Calculated properties

- Sc2Te3 (scandium telluride) (space group R-3): MACE-MPA-0 (machine-learned potential) ΔEf -1.26 eV atom⁻¹